Simulation summary

[r2SCAN meta-GGA] PtPd3Te8 (P-3m1), S substituting for Te (site 4 of 4), 4.17% S: D(E) averaged from about 0.4 eV below to about 0.4 eV above EF = 0.422 states/eV per atom